Task: estimate the r²SCAN result for FeMn2Pt [I-4m2, No. 119].
Answer: modulus of rigidity 79.2 GPa, Young's modulus 200 GPa, Poisson's ratio 0.26, theoretical density 10.9 g/cm^3, bulk modulus under hydrostatic loading 139 GPa and universal anisotropy index A^U 0.88

Task: estimate the r²SCAN result for Ag5AuF8 [I-4, No. 82].
Answer: bulk modulus under hydrostatic loading 48.4 GPa

Q: What does HSE give for GaSiTe [R-3m]?
A: The computed E_g^dir is 1.62 eV, the computed band gap in the presence of spin-orbit coupling is 1.08 eV and the computed direct gap E_g,dir with spin-orbit coupling included is 1.53 eV.

Q: What does r²SCAN give for Rh2S3Sn [P-3m1, No. 164]?
A: The 4d orbital population per Rh atom (occupied states) is 8.0, the band center ε_4d − E_F of occupied Rh states is -2.58 eV, the 5s orbital population per Sn atom (occupied states) is 1.6, the band center ε_5s − E_F of occupied Sn states is -7.06 eV, the 5p orbital population per Sn atom (occupied states) is 1.9 and the 3p orbital population per S atom (occupied states) is 4.4.

Task: estimate the r²SCAN result for Sc2Zn2In [Cmmm].
Answer: DOS at E_F 0.75 per eV per atom

Q: What does r²SCAN+U give for CoO6RuSr3 [C2/c, No. 15]?
A: The modulus of the ruthenium nuclear quadrupole coupling e²Qq/h is 133 MHz and the highest-frequency Ru NQR line is 39.5 MHz.

Q: What does r²SCAN give for Hf2Sn [Cmmm, No. 65]?
A: The N(E_F) including spin-orbit coupling is 0.57 per eV per atom.

Q: What does r²SCAN give for gadolinium molybdate [P-42_1m, No. 113]?
A: The VB1–VB2 splitting in the spin channel of the VBM is 0.00 eV.

Q: What does r²SCAN give for Au4Ge2La [P4_2/mnm, No. 136]?
A: The interband ε_2 at 0.5 eV is 63, the interband ε_2 at 0.75 eV is 41, the interband ε_2 at 1 eV is 31, the interband ε_2 at 1.25 eV is 30, the interband ε_2 at 1.5 eV is 27 and the interband ε_2 at 2 eV is 24.

Task: estimate the r²SCAN result for AlFeNb [Imma, No. 74].
Answer: 4d orbital population per Nb atom (occupied states) 4.3, band center ε_4d − E_F of occupied Nb states -1.87 eV, 3d orbital population per Fe atom (occupied states) 6.7, band center ε_3d − E_F of occupied Fe states -2.51 eV, 3p orbital population per Al atom (occupied states) 2.4 and band center ε_3p − E_F of occupied Al states -3.24 eV

Q: What does r²SCAN give for Mn2Ni3Pt2 [C2/m, No. 12]?
A: The DOS at E_F is 0.73 per eV per atom.

Task: estimate the r²SCAN result for MgS4ScV [Imma, No. 74].
Answer: band gap pressure coefficient -27.4 meV/GPa, computed band gap volume deformation potential 2.16 eV, computed dE_g^dir/d ln V 2.04 eV, relative change in magnetic moment per unit volumetric strain, (dM/M)/(dV/V) 0.26 and bulk modulus under hydrostatic loading 78.8 GPa